r2SCAN+U gives Ba₄Mn₃SnO₁₂ in No. 166 a net magnetic moment μ of 0.00 μB per atom.
PBEsol+DMFT at 1200 K, paramagnetic gives CaCoF4 in I41/a (double counting: following, kelvin: 1200) a DMFT bandgap E_g in the PM phase of 7.2 eV, a largest long-lived local moment along one axis in paramagnetic DMFT of 2.9 μ_B and a maximum DMFT instantaneous local moment √⟨m_z²⟩ of 2.95 μ_B.
r²SCAN predicts that YbC6 in P63/mmc has a bulk modulus of 175 GPa.
PBEsol+DMFT at 600 K predicts that SrPbMnO₄ in No. 127 (double counting: following, kelvin: 600) has a proportion of states on the magnetic ions at that gap's poorer edge of 17 %.